Simulation summary

* TiN(100), initially bare, with N swapped for 3 F at 2.8 nm⁻², recoil ejection of F from the surface, kick along the outward normal to the F atom, which has 4 F-Ti bonds to the surface and lies 2.13 Å below the highest atom, 0.71 nm² cell at 0 K: r2SCAN mean F-Ti bond length between it and the substrate before the kick 2.24 Å, q_Bader of the kicked F (before the kick) -0.82 e, mean Bader charge ⟨q_Ti⟩ of its bonding partners before the recoil 1.78 e